At the DFT-PBEsol level, TiZrC in P3m1 shows a lowest optical phonon frequency at Γ (imaginary shown as negative) of 213.4 cm⁻¹, an e-ph resistivity at 300 K (I ∥ ab) of 21.60 micro-ohm cm, a ρ<sub>ph</sub>(300 K) along c of 47.63 micro-ohm cm, a λ of 0.242 and an electron mean free path λ (300 K) of 6.543 nm.
At the DFT (LDA) level, PbAl2O4 in P6322 shows a lowest optical phonon frequency at Γ (imaginary shown as negative) of -144.0 cm⁻¹.
According to DFT-HSE06, Li<sub>5</sub>CuO<sub>4</sub> in C2/m ((100) in-plane biaxial strain of -1%) has a lowest optical phonon frequency at Γ (imaginary shown as negative) of 263.1 cm⁻¹.
At the vdW-DF2 level, NiAs-type BaO in P63/mmc (-1% biaxial strain in the (10-10) plane) shows a lowest optical phonon frequency at Γ (imaginary shown as negative) of 76.41 cm⁻¹.